* Ti-Al compound TiAl (space group P4/mmm), L1₀, uniaxial strain perpendicular to (100), in-plane lattice clamped: PBEsol Cauchy stress at 18% tensile strain 22.0 GPa